First-principles data

4H-SiC, Ru atom occupying a Si lattice site (RuSi), 4H polytype, charge +1, spin 1/2, on the hexagonal site of Si, about C1 symmetry, nucleus: Ru with 4 C at 1.95 to 1.97 Å, part of the defect and with the most spin by r2SCAN on HSE06 geometries (remark: sensitive to the k-mesh) → net unpaired spin inside the atomic Voronoi polyhedron 0.657 electrons
P_Ni at the CSL interface between NiAl(110) and wurtzite AlN(000-1) with N termination of the AlN, solute on the most open Ni site, one per 0.93 nm², 8:11 cell match, 12.4° rotation, AlN strain 3.7% and -2.7% by r2SCAN (remark: not checked against measurements; an idealized interface, with no sites tried inside the AlN) → impurity segregation energy with respect to a substitutional lattice site in bulk NiAl (negative if bound) -1.35 eV
the reaction SiH2Cl2* → SiHCl2* + H* on Si-terminated NiSi2(111) precovered with 15.6 Si per nm², 1.15 nm² cell by harmonic transition-state theory on r2SCAN+rVV10//rev-vdW-DF2 (remark: the same calculation in rev-vdW-DF2 missed its lab check on clean surfaces' barriers) → log₁₀ of the forward rate constant k_f (s⁻¹) at 200 °C 4.8, log₁₀ of the forward rate constant k_f (s⁻¹) at 300 °C 6.1, log₁₀ of the forward rate constant k_f (s⁻¹) at 400 °C 7.0, log10 of the reactive sticking coefficient at 300 °C -7.0
adsorbate-free Mo (110) facet, C atom (in C8H20N2Si; bonded to 3 H and C; 4.0 Å above the adsorbate-free surface's top heavy atom; one of 2 alike) of reacted SiH2(NEt2)2 (split into C8H21N2Si (on Mo) and H (on Mo)), adsorption density 0.65 nm⁻² by PBEsol ΔSCF on r2SCAN+rVV10 geometries (remark: not checked against measurements; other products may be lower) → core-level C 1s binding-energy shift (relative to C bonded to 3 H and C in gaseous SiH2(NEt2)2, after adding the adsorbate-free surface's work function) -0.88 eV